Calculations on Li3CuCl6 (R3) with PBEsol+DMFT yield a highest long-lived on-site d-electron moment in the paramagnetic (PM) phase of 0.700 μB, a largest instantaneous d-electron local moment of 0.966 μB and a quasiparticle mass enhancement of 1.883.
With PBEsol+DMFT, we obtain for WTiSi2C4 (P3m1) (P3m1 order with 30% unlike pairs) a highest long-lived on-site d-electron moment in the paramagnetic (PM) phase of 0.094 μB, a largest instantaneous d-electron local moment of 1.477 μB and a quasiparticle mass enhancement of 1.022.